Calculated properties

[r²SCAN] a-InGaZnO (In:Ga:Zn = 1:1:2), Zn atom (bonded to 4 O; 3.39 Å from the defect) at an O vacancy holding two H (charge +2; as one H on metal and a hydroxyl; the missing O was bonded to 1 In, 1 Ga and 2 Zn; nearest metals Zn at 2.0 Å, Zn at 2.0 Å, In at 2.2 Å, Ga at 2.4 Å and Zn at 3.4 Å) (remark: such values missed their lab check; a learned potential made the glass): ⁶⁷Zn C_Q = -24.7 MHz, asymmetry ηQ of the quadrupole coupling tensor = 0.38
[RPBE] Au solute at the Σ13 (320)/[001] symmetrical tilt grain boundary of fcc Cu, Γ = 1/0.69 atoms/nm² (remark: only its sign in r2SCAN was checked against measurements): ΔW_sep per solute atom (Rice-Wang), as-cleaved solute site, negative for embrittlement = 0.00 eV
[r²SCAN+rVV10] Mo(110) with no preadsorbed species, band of the Al-C stretch of CH3 bonded to Al and Mo (mixed with the Mo-C stretch of CH3 bonded to Al and Mo; one mode per cell) at the reacting site after the step AlHMe2 → AlMe2* + H*, in-plane cell area of 1.1 nm² (remark: the product may have lower forms): average length of the stretching bonds = 2.087 Å, k∥ (Cartesian, interatomic, along the bond) = 5.0 eV/Å²
[DD-PBE0 on HSE06 geometries] tetragonal GeO₂, ruthenium substituting for germanium, charge +1, spin 3/2, about D2h symmetry, nucleus: Ru with 6 O at 1.91 to 1.94 Å, part of the defect and with the most spin: Voronoi atomic spin population ρ = 2.102 electrons
[r²SCAN] HfC [Fm-3m], Re on Hf's site: net Bader charge of rhenium = 1.32 e, Re magnetic moment = 0 μ_B, V_rel = -7.0 Å^3, shortest Re-C interatomic distance = 2.24 Å
[optB88-vdW on rev-vdW-DF2 geometries] bare (111)-oriented silver surface, ordered monolayer of the amine C10H6F17N (R-NH2 → RNH2*, R = 1H,1H,2H,2H-perfluorodecyl) (remark: this kind of calculation missed its lab check): packing density with the lowest energy per molecule among 2.32, 2.78 and 3.47 = 2.78 molecules/nm²
[ωB97M-V/C-PCM//B3LYP-D4] Zr–O bond cleavage in Zr(OH)₃-OZr(OH)₃ (a cluster model of ZrO₂) by HF₂⁻ in aqueous solution, 4 extra explicit H2O, [etchant] = 1 M, incoming ligand coordinates to the metal first (remark: this method missed its lab check; includes the metal's uptake of water; the metal may hold too few waters; forms with a further bridge, which can be much lower, were left out): relative Gibbs energy of the post-reaction complex (25 °C, separated reactants as zero) = -204.0 kJ mol⁻¹
[PBEsol on rescaled r²SCAN geometries] NiAl [No. 221], Cu_Ni–O_Ni pair (with O off-center), CsCl prototype, 108-site cell, d_pair = 3.30 Å, d_sites = 4.05 Å, 2 host atoms neighboring both defects, O adjacent to 4 Al + 1 Ni (remark: not checked against measurements; may include binding to the vacancy beside O): binding energy of the complex (positive if association is favoured) = -0.025 eV
[collision-limit rate theory on CCSD(T)//ωB97X-D3(BJ)] the gas-phase protolysis Sc(CH3O)2Br + CH3OH → Sc(CH3O)3 + HBr (remark: the same calculation in ωB97M-V missed its lab check on rates; no saddle was found, and the real rate may be far lower): base-10 logarithm of an upper limit to the limiting high-pressure rate constant k∞ in cm³ molecule⁻¹ s⁻¹ at 100 °C = -16.4, base-10 logarithm of an upper limit to the limiting high-pressure rate constant k∞ in cm³ molecule⁻¹ s⁻¹ at 200 °C = -15.0, base-10 logarithm of an upper limit to the limiting high-pressure rate constant k∞ in cm³ molecule⁻¹ s⁻¹ at 300 °C = -14.1, base-10 logarithm of an upper limit to the limiting high-pressure rate constant k∞ in cm³ molecule⁻¹ s⁻¹ at 400 °C = -13.5
[r²SCAN+rVV10//rev-vdW-DF2] surface reaction CH₃CCHCCH₃* → CH₃CCHCCH₂* + H* over θ-CuAl₂(101) (Al/Cu termination) (remark: the same calculation in rev-vdW-DF2 missed its lab check; the surface itself rearranges): activation barrier relative to the adsorbed reactant = 0.85 eV
[rev-vdW-DF2] Rh(C5H5) fragments adsorbed on Rh(100), in-plane cell area 1.82 nm² (remark: not checked against measurements; at best metastable in rev-vdW-DF2): E_f per adsorbate at 4.4 nm⁻² (average, referenced to Rh(s), CH₄(g) and H₂(g)) = 4.91 eV
[r²SCAN+rVV10] hexafluorobutadiene adsorbed on bare β-Si3N4(0001), coverage 0.67 per nm², reacted: split into C2F3 (on N and Si), C2F2 (on N and Si) and F (on Si), 1 C-C and 1 C-F bonds opened (remark: not checked against measurements; the surface is metastable, as it has a lower form; other products may be lower): adsorption energy with surface reaction, referenced to the gas-phase molecule (exothermic negative) = -7.96 eV
[r²SCAN-D4/SMD//B3LYP-D4] silicon nitride wet-etch step in which water, aided by H₃PO₄, cleaves the Si-N bond of the model cluster Si(NHSiH₃)₂(NH₂)-NH₂ in aqueous solution, 3 additional explicit water molecules, 1 M etchant, associative mechanism (remark: this method missed its lab check; another of the molecules may react from a side branch more easily; ωB97M-V's Si-N barriers are far below those from measured etch rates): Gibbs free energy barrier at 25 °C (largest rise from the reactants or any preceding minimum) = 48.0 kJ mol⁻¹, log₁₀(k_TST/s⁻¹) per bond (25 °C, [etchant] = 1 M) = 4.4
[PBEsol (partly with r²SCAN force constants) + T-matrix and Boltzmann transport] GaN, cobalt substituting for gallium, charge state +2, free-carrier scattering neglected, defect concentration 1 × 10²⁰ cm⁻³, directionally averaged (remark: the same calculation in r2SCAN missed its lab check on dopants that give free carriers; the defect's scattering is probably a little low; the change in the bonds probably reaches beyond the atoms calculated; from a small supercell, whose images affect the defect strongly): lattice thermal conductivity reduction at 300 K = 33 %, increase in thermal resistivity at 300 K = 2.2 m K/kW
[rev-vdW-DF2] AlCpI2 adsorbed on Al-terminated D023-ZrAl3(110) (remark: this method missed its lab check on binding energies; some starts fell apart, so it may be short-lived): harmonic Gibbs free energy of adsorption at 10 Pa and 200 °C = -1.10 eV, harmonic Gibbs free energy of adsorption at 10 Pa and 300 °C = -0.82 eV, harmonic Gibbs free energy of adsorption at 10 Pa and 400 °C = -0.54 eV
[r²SCAN on HSE06 geometries] InGaZnO₄ [No. 10], complex of tungsten substituting for indium and interstitial fluorine, Ga and Zn ordered in rows, charge +1, spin 1/2, on the In site with 6 O at a mean 2.19 Å, about Cs symmetry, nucleus: Ga with 5 O at 1.86 to 2.09 Å, 3.64 Å from the atom with the most spin (remark: sensitive to the k-mesh): e²qQ/h for ⁶⁹Ga = 22.0 MHz, Voronoi atomic spin population ρ = 0.002 electrons
[HSE] HfO₂ [No. 29], complex of fluorine substituting for oxygen and titanium substituting for hafnium, charge +2, spin 1/2, on the O site with 3 Hf at a mean 2.10 Å, about C1 symmetry, nucleus: F with 2 Hf at 2.10 to 2.22 Å and 1 Ti at 2.47 Å, part of the defect, 2.77 Å from the atom with the most spin (remark: the electron may be partly the host's own; in a test radical the isotropic part was over 25% off the all-electron value): ¹⁹F isotropic hfc constant = -9.25 MHz, anisotropic ¹⁹F hyperfine constant b (A∥ = a + 2b) = 1.43 MHz
[HSE06 on r²SCAN geometries] amorphous oxide of In and Ga in the atomic ratio 1:5, Ga atom (bonded to 4 O; 3.83 Å from the defect) at an O vacancy holding one H (charge +1; as H on metal; the missing O was bonded to 3 Ga; nearest metals Ga at 2.0 Å, Ga at 2.1 Å, Ga at 2.2 Å, In at 3.5 Å and In at 3.7 Å) (remark: such values missed their lab check; a learned potential made the glass; the sign means little, as η is near 1): C_Q(⁷¹Ga) = 16.1 MHz
[HSE06 on r²SCAN geometries] a-InGaZnO (In:Ga:Zn = 2:1:2), O atom (bonded to 4 In at 2.19 to 2.41 Å), quenched, defect-free, sample ID 5 (remark: such values missed their lab check; a learned potential made the glass): C_Q(¹⁷O) = -2.78 MHz
[HSE06 on r²SCAN+rVV10 geometries] monoclinic P21/c ZrO₂ co-doped with Mg (6.25%) and W (6.25%) on the cation sublattice, 0 GPa, Zr₂₈Mg₂W₂O₆₄ quasirandom supercell, single configuration (remark: not checked against measurements): computed E_gap (counting any defect levels) = 3.94 eV
[transition-state theory on HSE06-D3(BJ)//r²SCAN+rVV10 with a CCSD(T) cluster correction] (101) face of α-cristobalite (SiO₂) bearing 4.9 single silanols (≡Si–OH) per square nanometre, reaction O-SnMe3* + H2O → O-SnMe2(OH)* + CH4 (co-reactant's ligand exchange; following O-H* + SnMe4 → O-SnMe3* + CH4; the grafted Sn is bonded to one O of the surface), in-plane supercell area of 1.63 nm² (remark: r2SCAN+rVV10 missed its lab check on barriers): decadic logarithm of the unimolecular rate constant (s⁻¹) for reaction of the adsorbed complex at 300 °C = -1.5, decadic logarithm of the unimolecular rate constant (s⁻¹) for reaction of the adsorbed complex at 400 °C = 0.7
[r²SCAN] ceria (CeO₂) [No. 225], copper substituting for cerium (remark: this charge state isn't settled): minimum Cu–O interatomic distance in charge state -2 = 1.93 Å, Cu displacement from the ideal lattice site, charge state -2 = 1.06 Å, minimum Cu–O interatomic distance in charge state -3 = 1.99 Å, Cu displacement from the ideal lattice site, charge state -3 = 1.06 Å
[HSE] PbZrO3 [Pbam], K on Zr's site (remark: the host's gap is unsure): (−/3−) thermodynamic transition level above the valence band edge = 0.91 eV, (−/3−) thermodynamic transition level below the conduction band edge = 3.02 eV
[r²SCAN] Sb on W's site in amorphous W36Si14N50, mean over sites (remark: not checked against measurements; a learned potential made the glass; the glass settled further at some sites; other atoms move most in some hops; sites were chosen for an easy hop of the host's atom): vacancy-mediated migration barrier into an adjacent W vacancy = 1.23 eV
[r²SCAN+rVV10] initially bare Au(100), after adsorbing 17.8 H per nm², 1.34 nm² cell (remark: a rebuilt layer, which a real surface needn't reach; from a provisional projection): mean ICOHP of the intact Au–Au back bonds before modification, for surface Au bonded to 1 H of the added atoms = -0.68 eV, mean ICOHP of the intact Au–Au back bonds after modification, for surface Au bonded to 1 added H = -0.68 eV
[LAK on r²SCAN geometries] a-InGaZnO (In:Ga:Zn = 2:1:3), Zn atom (bonded to 4 O; 3.98 Å from the defect) (the higher in coupling of 2 such) at an O vacancy (charge +2; the missing O was bonded to 3 In and 1 Zn; nearest metals In at 2.2 Å, Zn at 2.4 Å, In at 2.4 Å, In at 2.5 Å and Zn at 2.8 Å) (remark: such values missed their lab check; a learned potential made the glass): ⁶⁷Zn C_Q = 40.8 MHz
[HSE] 4H-SiC, complex of boron substituting for silicon and scandium substituting for silicon, most stable configuration of each charge state (remark: not checked against measurements): relaxation volume in charge state 0 = -0.4 Å^3, formation energy sensitivity to equibiaxial tensile strain in the (001) plane for the defect with charge 0, ∂E_form/∂ε = 28 meV/%, strain derivative of the defect formation energy for uniaxial stress along [100] (tensile strain positive), charge state 0, minimum over defect orientations = -98 meV/%, strain derivative of the defect formation energy for uniaxial stress along [100] (tensile strain positive), charge state 0, maximum over defect orientations = 139 meV/%
[r²SCAN+rVV10//rev-vdW-DF2] the reaction AlCl* → Al* + Cl* on Al/Rh-terminated RhAl(110) precovered with 5.9 Cl per nm², 1.01 nm² cell (remark: the same calculation in rev-vdW-DF2 missed its lab check on clean surfaces' barriers; an adsorbed state may be short-lived; only an estimate, as no saddle converged): activation barrier relative to the adsorbed reactant = 1.60 eV, transition-state energy relative to the separately adsorbed products = 0.15 eV
[PBEsol on rescaled r²SCAN geometries] additional He atom in a-TaN, single supercell, highest saddle of the minimax percolating path, d(Ta) = 1.81, 2.00 Å, d(N) = 2.08 Å, ZPE-uncorrected (remark: not checked against measurements; for H in metallic glasses such barriers are mostly above the measured ones; a learned potential made the glass): Ea,perm per atom (He gas reference) = 3.66 eV, Ea,diff = 2.79 eV
[RPBE//rev-vdW-DF2] reaction Ti(CH3)2Cp2(g) + SiH3N(CH3)2(g) → TiSi(s) + 16/7 CpH(g) + HN(CH3)2(g) + H2(g) + 4/7 CH4(g) (remark: this method missed its lab check, putting depositions too far uphill): ΔE_rxn (electronic) = 0.10 eV, reaction free energy at 200 °C with each gas at 1 bar = -1.78 eV, reaction free energy at 300 °C with each gas at 1 bar = -2.16 eV, reaction free energy at 400 °C with each gas at 1 bar = -2.52 eV
[HSE] monoclinic ZrO₂ [No. 14], complex of lanthanum substituting for zirconium and titanium substituting for zirconium, charge 0, spin 1/2, about C1 symmetry, nucleus: Zr with 7 O at 2.02 to 2.36 Å, 2.18 Å from the atom with the most spin (remark: a lower, rearranged state exists; the isotropic part is numerically unsure by about 3 MHz; the isotropic part lacks core polarization): smallest-magnitude principal value of the ⁹¹Zr hyperfine tensor = 11.9 MHz, A(⁹¹Zr) principal value (middle in magnitude) = 13.5 MHz, ⁹¹Zr principal hyperfine coupling constant of largest magnitude = 14.0 MHz
[r²SCAN+rVV10] initially clean Cu₂O(111) with 2.4 adsorbed HCl molecules per nm², surface area of 1.24 nm² per cell (remark: a rebuilt layer, which a real surface needn't reach): mean net atomic charge (Bader) of added Cl with 1 Cu neighbors = -0.62 e, d_Cl-Cu (avg.), added Cl bound to 1 Cu = 2.101 Å